- PbGa2Br2Cl2 [C2/m]: r²SCAN+rVV10 mean Bader charge (Pb) 1.27 e, mean Bader charge (Ga) 0.69 e, mean Bader charge (Br) -0.62 e, mean Bader charge (Cl) -0.71 e
- YScMg [Cmcm]: r2SCAN meta-GGA mean Bader charge (Y) 0.59 e, mean Bader charge (Sc) 0.23 e, mean Bader charge (Mg) -0.82 e
- Y3Sc3IrTe2 [P-62m]: r2SCAN meta-GGA mean Bader charge (Y) 1.33 e, mean Bader charge (Sc) 1.19 e, mean Bader charge (Ir) -3.86 e, mean Bader charge (Te) -1.86 e
- magnesium zinc tantalum nitride Mg4ZnTa3N8 [R-3m]: r2SCAN meta-GGA mean Bader charge (Mg) 1.73 e, mean Bader charge (Zn) 1.19 e, mean Bader charge (Ta) 2.49 e, mean Bader charge (N) -1.95 e